At the rSCAN level, rock salt BiSe (under 3 GPa) shows a calculated energy gap of 0.0 eV.

At the DFT (LDA) level, orthorhombic Zr2MoN3 (Immm, No. 71) shows a calculated energy gap of 0.0 eV.